{"compound": "Ta(110) (clean surface)", "system": "surface Ta atom (bonded to H and 10 Ta; level with the adsorbate-free surface's top heavy atom; one of 2 alike) beside the adsorbed product of the step Et* → CH2=CH2* + H* (earlier: Et is adsorbed alone), coverage 0.81 per nm²", "method": "RPBE ΔSCF on r²SCAN+rVV10 geometries", "remark": "the product may have lower forms", "Ta 4f7/2 core-level binding energy (CLBE, Fermi-level reference, aligned to one measured peak) [eV]": 21.87, "Ta 4f7/2 relative binding energy (substrate line set to zero) [eV]": 0.31}